First-principles data

With GGA-PBEsol, we obtain for ThCr2Si2-type Co2LaP2 in I4/mmm (+1% biaxial strain in the (110) plane) a strain perpendicular to the (110) plane of -0.810 %. With GGA-PBEsol, we obtain for Sr2CuCoO6 (strontium copper cobalt oxide) in P4/mmm (-2% uniaxial strain along [100]) a DOS within ~0.2 eV of EF of 0.660 states/eV per atom, a spin polarization near the Fermi level of -61.68 %, a maximum atom-resolved spin moment of 1.838 Bohr magnetons, an energy difference ΔE with respect to the unstrained lattice of 2.429 meV per atom and a uniaxial stress (tension positive) of -3.540 GPa. With PBE+U, we obtain for Sr3FeNb2O9 in P-3m1 a formation enthalpy of -3.02 eV/atom. With PBEsol+U, we obtain for MoNbO4 (molybdenum niobium oxide) in Cmmm a DOS within ~0.2 eV of EF of 0.495 states/eV per atom.